Simulation summary

[r²SCAN+rVV10] O(2×1)/Mo(110) with threefold-hollow adsorption at θ_O = 0.5, N atom (bonded to N, and to 2 Mo of the surface) of intact adsorbed N2O, 0.89 nm⁻² coverage (remark: at best metastable, as a reacted form is lower): bonded N–N distance = 1.33 Å, closest N–Mo contact distance to the surface = 2.07 Å, N-Mo bond length to surface (max) = 2.08 Å, height h above the top non-H atom of the adsorbate-free slab = 0.4 Å
[r2SCAN] monoclinic HfO2 (space group P21/c), nitrogen–nitrogen complex (N_O–N_O), defect charge +1, O site with CN = 3, C1 point symmetry: N-N bond distance at the defect site = 1.370 Å, total spin magnetic moment = 1 μ_B